According to SCAN, BaCu2HfTe4 [I222] (remark: doubtful: it includes the strain energy of another functional's geometry) has a formation energy per atom of -0.71 eV atom⁻¹.

At the r2SCAN+D3(BJ)-ATM level, Ba2Ga2O5 [C2/m] shows a formation energy per atom of -2.49 eV atom⁻¹.